Calculated properties

When thermal ALD of Cu on Cu(111) from Cu(hfac)2, then O3, then H2 (doses: 10 Pa for 2 s then 100 Pa for 10 s then 100 Pa for 10 s, with 5 s purges, hfac: hexafluoroacetylacetonate) is calculated with a mean-field microkinetic model on optB88-vdW//rev-vdW-DF2 (worse than guessing on published processes) (remark: this model missed its lab check; the precursor already loosens a ligand as it lands; the model has no sink for the precursor's carbon, so any that stays limits growth; saturation is unsure, as dense layers rebuild the surface; no growth of Cu, with solid CuO favoured; that may be false, as this functional puts deposition too far uphill), the net Cu growth per cycle (100 °C) is 0.00 atoms/nm².